| Crystal | Case | Functional | Remark | ¹⁷O quadrupole coupling C_Q (eQV_zz/h) [MHz] |
|---|---|---|---|---|
| amorphous-phase InGaZnO4 | O atom (bonded to 2 In, 1 Ga and 1 Zn; 3.51 Å from the defect) at interstitial H (charge -1; as H on metal; nearest metals In at 1.7 Å, Ga at 2.4 Å, In at 2.6 Å, In at 3.1 Å and In at 3.2 Å) | HSE06 on r2SCAN geometries | such values missed their lab check; a learned potential made the glass; usually not the lowest form at this charge | -2.19 |